Simulation summary

We ran ωB97X-D3(BJ) on the product complex of the gas-phase ligand exchange Rh(acac)(cod) + SiH2Cl2 → Rh(cod)Cl + SiH2ClOC(CH3)(CHC(CH3)(O)) (singlet; acac: acetylacetonate, cod: 1,5-cyclooctadiene) and found that its silicon–oxygen distance for the bond that the reaction forms is 1.72 angstrom and its Si-O Mayer bond order (bond formed by the reaction) is 1.54.
When the second intermediate in the aqueous cleavage of the Si-O bond of Si(OSiH3)2(OH)-OSiH3 (a cluster model of SiO2) by HF with H3PO4 (3 further explicit waters, etchant at 1 mol/L, its parts already together, associative path; at this point: adduct) is calculated with B3LYP-D4/C-PCM, the Si-O bond distance (bond to the leaving group) is 1.961 angstrom, the Si–F distance to the incoming group is 1.680 angstrom and the angle θ between the newly formed bond and the bond to the leaving group (LG) is 175 deg.
We ran ωB97X-D3(BJ) on the transition state of the gas-phase reaction Si(OCH3)3(CH2CH2CH3) + HOSiH2OSiH2OH → Si(OCH3)2(CH2CH2CH3)(OSiH2OSiH2OH) + CH3OH (singlet path; path: proton relay through the neighboring OH; second reactant: a molecular model of a pair of neighbouring silanols; surface modeled: silica) and found that its interatomic distance R(Si-O) of the cleaving bond is 1.81 angstrom, its Si–O Mayer BO (bond being broken) is 0.74, its H-O distance (shorter breaking bond) is 1.19 Å, its H-O Mayer bond order (shorter breaking bond) is 0.49, its H-O distance (longer breaking bond) is 1.33 Å and its H-O Mayer bond order (longer breaking bond) is 0.39.
We ran ωB97X-D3(BJ) on the TS of the silylation Si(OCH3)4(g) + SiH4(g) → CH3OSi(OCH3)(SiH3)OCH3(g) + CH3OH(g) (singlet path) and found that its interatomic distance R(Si-O) of the cleaving bond is 1.83 angstrom, its Si–O Mayer BO (bond being broken) is 0.67, its interatomic distance R(H-Si) of the cleaving bond is 2.08 angstrom, its H–Si Mayer BO (bond being broken) is 0.28, its Si–Si distance of the bond being formed is 2.80 angstrom and its Mayer BO (Si-Si, forming) is 0.58.
When the intermediate in the aqueous cleavage of the Si-O bond of Si(OSiH3)2Cl-OSiH3 (a cluster model of SiO2) by acid hydrolysis with H3O⁺ (3 further explicit waters, etchant at 1 mol/L, associative path; at this point: adduct) is calculated with B3LYP-D4/C-PCM, the Si-O bond distance (bond to the leaving group) is 1.658 angstrom.
We ran B3LYP-D4/C-PCM on the first intermediate in the aqueous cleavage of the Si-O bond of Si(OH)F2-OSiH3 (a cluster model of SiO2) by water (3 further explicit waters, in pure water, associative path; at this point: adduct) and found that its Si-O bond distance (bond to the leaving group) is 1.645 angstrom.
We ran B3LYP-D4/C-PCM on the fourth transition state in the aqueous cleavage of the Si-O bond of SiF3-OSi(OH)3 (a cluster model of SiO2) by HO2⁻ (keeping its O-O bond) (3 further explicit waters, etchant at 1 mol/L, associative path; at this point: 2 H transfers) and found that its Si-O bond distance (bond to the leaving group) is 1.794 angstrom and its magnitude of the imaginary vibrational frequency is 565 cm⁻¹.
We ran B3LYP-D4/C-PCM on the second transition state in the aqueous cleavage of the Si-O bond of Si(OSiH3)F2-OSiH3 (a cluster model of SiO2) by water (helped by NH4⁺) (3 further explicit waters, etchant at 1 mol/L, associative path; at this point: H transfer) and found that its Si-O bond distance (bond to the leaving group) is 1.647 angstrom and its magnitude of the imaginary vibrational frequency is 533 cm⁻¹.
When the first transition state for cleavage of the Si–O bond in the SiO2 cluster model Si(OSiH3)(OH)2-OSiH3 by HF2⁻ in aqueous solution (3 further explicit waters, etchant at 1 mol/L, associative path; at this point: Si-F forms and H transfer) is calculated with B3LYP-D4/C-PCM, the Si-O bond distance (bond to the leaving group) is 1.675 angstrom, the magnitude of the imaginary vibrational frequency is 157 cm⁻¹, the r(Si–F, forming) is 2.188 angstrom and the angle between the incoming and leaving groups at the reaction center is 176 deg.
We ran B3LYP-D4/C-PCM on the second transition state in the aqueous cleavage of the Si-O bond of Si(OH)3-OSiH3 (a cluster model of SiO2) by HF2⁻ (3 further explicit waters, etchant at 1 mol/L, associative path; at this point: Si-O breaks and H transfer) and found that its Si-O bond distance (bond to the leaving group) is 2.255 angstrom and its magnitude of the imaginary vibrational frequency is 152 cm⁻¹.
When the third transition state in the aqueous cleavage of the Si-O bond of Si(OH)3-OSiH3 (a cluster model of SiO2) by HF2⁻ with NH4⁺ (3 further explicit waters, etchant at 1 mol/L, its parts already together, associative path; at this point: Si-O breaks) is calculated with B3LYP-D4/C-PCM, the Si-O bond distance (bond to the leaving group) is 2.235 angstrom and the magnitude of the imaginary vibrational frequency is 138 cm⁻¹.
When the intermediate in the aqueous cleavage of the Si-O bond of Si(OH)2F-OSiH3 (a cluster model of SiO2) by water (helped by ethylenediamine) (3 further explicit waters, etchant at 1 mol/L, associative path; at this point: adduct) is calculated with B3LYP-D4/C-PCM, the Si-O bond distance (bond to the leaving group) is 1.780 angstrom.
When the second transition state in the aqueous cleavage of the Si-O bond of Si(OH)3-OC2H5 (a cluster model of deposited SiO2) by acid hydrolysis with H3O⁺ (3 further explicit waters, etchant at 1 mol/L, associative path; at this point: Si-O breaks and H transfer) is calculated with B3LYP-D4/C-PCM, the Si-O bond distance (bond to the leaving group) is 2.064 angstrom and the magnitude of the imaginary vibrational frequency is 460 cm⁻¹.
We ran B3LYP-D4/C-PCM on the first intermediate in the aqueous cleavage of the Si-O bond of Si(OH)3-OH by HF2⁻ with NH4⁺ (3 further explicit waters, etchant at 1 mol/L, its parts already together, associative path; at this point: adduct) and found that its Si-O bond distance (bond to the leaving group) is 1.752 angstrom, its Si–F distance to the incoming group is 1.748 angstrom and its angle θ between the newly formed bond and the bond to the leaving group (LG) is 178 deg.
We ran B3LYP-D4/C-PCM on the fifth intermediate in the aqueous cleavage of the Si-O bond of Si(NH2)2(OH)-OSiH3 (a cluster model of silicon oxynitride) by HF with H3O⁺ (3 further explicit waters, etchant at 1 mol/L, its parts already together, associative path; at this point: adduct) and found that its Si-O bond distance (bond to the leaving group) is 1.878 angstrom, its Si–F distance to the incoming group is 1.705 angstrom and its angle θ between the newly formed bond and the bond to the leaving group (LG) is 85 deg.
We ran B3LYP-D4/C-PCM on the third transition state in the aqueous cleavage of the Si-O bond of Si(OSi(OH)3)2F-OSi(OH)3 (a cluster model of SiO2) by water (helped by H3PO4) (3 further explicit waters, etchant at 1 mol/L, associative path; at this point: H transfer) and found that its Si-O bond distance (bond to the leaving group) is 1.891 angstrom and its magnitude of the imaginary vibrational frequency is 527 cm⁻¹.